A (100)-oriented slab of Hf$_{4}$TiC$_{5}$ (≈7-Å-thick layer, film plane {310} in the underlying cubic frame, outermost C exchanged for Ge) was studied in GGA-PBEsol, where its computed bandgap equals 0.00 eV.

Co2CrS4 in P-42m was studied in PBEsol+DMFT, where its computed bandgap equals 0.00 eV.

Within LDA+SOC, chalcopyrite ZnSiAs2 in I-42d is found to have a computed bandgap of 0.91 eV. When it is measured, the band gap is 1.7 eV (chalcopyrite, 298 K).

Cs$_{2}$MgCdAs$_{2}$ in #115 was studied in rev-vdW-DF2, where its computed bandgap equals 0.51 eV.

Sr5N2S2 in C2/m was studied in LDA, where its computed bandgap equals 0.75 eV.

Within HSE, the BaCuAs (110) surface in #109 (thickness t = 4.7 Å) is found to have a computed bandgap of 0.69 eV.

Within r²SCAN, Sc$_{3}$SiTe$_{2}$ in #12 is found to have a computed bandgap of 0.00 eV.

Within HSE, the CaMn$_{4}$Ge$_{6}$ (001) surface in #121 (thickness t = 8.7 Å) is found to have a computed bandgap of 0.00 eV.

the HfAu$_{5}$ (010) surface in #65 (thickness t = 18.1 Å) was studied in MS-PBEl, where its computed bandgap equals 0.00 eV.

Hf3Sc3Ru4Ni2 in I4/mmm was studied in WC, where its computed bandgap equals 0.00 eV.

A (110) film of IrNiCuAl (about 8 Å thick) was studied in GGA-PBEsol, where its computed bandgap equals 0.00 eV.

A (110)-oriented slab of Ag$_{3}$Cu (~8 Å slab cut parallel to the {100} planes of the cubic parent structure) was studied in N12, where its computed bandgap equals 0.00 eV.

The (001) surface of La5Pt2 in C2/c (7.2 Å film) was studied in WC, where its computed bandgap equals 0.00 eV.

Within HSEsol, the Ta$_{2}$NbWC$_{4}$ (110) surface in #99 (thickness t = 11.1 Å) is found to have a computed bandgap of 0.00 eV.

Within LDA, the (11-20) surface of Ti2GaC in R-3m (9.1 Å film) is found to have a computed bandgap of 0.00 eV.

Within GGA-PBEsol, the Ti$_{2}$CrCo (110) surface in #225 (thickness t = 8.4 Å) is found to have a computed bandgap of 0.00 eV.

Within HSE, the Al$_{2}$S$_{3}$ (100) surface in #12 (thickness t = 7.4 Å) is found to have a computed bandgap of 2.69 eV. In the lab, bulk Al2S3 (α, P61) shows a band gap of 4.1 eV (300 K).

Within HSE, the CV$_{2}$ (001) surface in #60 (thickness t = 5.0 Å) is found to have a computed bandgap of 0.00 eV. Experimentally, bulk VC0.5 (alloy, orthorhombic, Pbcn) has a band gap of 0 eV (a metal, no gap).

Nb$_{2}$VWC$_{3}$ in #160 was studied in HSE, where its computed bandgap equals 0.00 eV.

A (100)-oriented slab of BaAg$_{3}$In (approximately 8 Å thick, with Cu on the outermost Ag sites) was studied in HSEsol+SOC, where its computed bandgap equals 0.00 eV.

Within HSEsol, the (110) surface of BaCaZn in P4/nmm (10.9 Å film) is found to have a computed bandgap of 0.00 eV.

the Ba$_{2}$Se$_{3}$ (010) surface in #2 (thickness t = 19.6 Å) was studied in HSE, where its computed bandgap equals 2.25 eV.

Within GGA-PBEsol, YCu$_{2}$O$_{4}$ in #88 is found to have a computed bandgap of 0.00 eV.

Within HSE12s, the (001) surface of Sc2ZrN3 in Immm (4.8 Å film) is found to have a computed bandgap of 0.00 eV.

Within HSE, the Sr$_{2}$AuSb (110) surface in #225 (thickness t = 11.0 Å) is found to have a computed bandgap of 0.67 eV.

CuInSn in #131 was studied in HSE, where its computed bandgap equals 0.00 eV.

Within r²SCAN, the Sc$_{4}$RhPd$_{2}$Ga (10$\bar{1}$0) surface in #166 (thickness t = 6.7 Å) is found to have a computed bandgap of 0.00 eV.

the B$_{3}$P$_{2}$As (11$\bar{2}$0) surface in #156 (thickness t = 9.8 Å) was studied in HSE, where its computed bandgap equals 1.19 eV.

A (100)-oriented slab of Y$_{2}$Zn$_{2}$Al (~10 Å thick, indexed on the ordered crystal's axes, outermost Y replaced by Gd) was studied in HSE, where its computed bandgap equals 0.00 eV.

Within HSE, a (11-20) film of In4P3Sb (about 11 Å thick ({110} on the underlying cubic axes), with Bi for the outermost Sb) is found to have a computed bandgap of 1.26 eV.

Within MVS, a 2D sheet of VPt$_{2}$SSe$_{5}$ in #8 (1 monolayer) is found to have a computed bandgap of 0.50 eV.

Within LDA, Pt$_{6}$Al$_{5}$In$_{3}$Si in #146 is found to have a computed bandgap of 0.00 eV.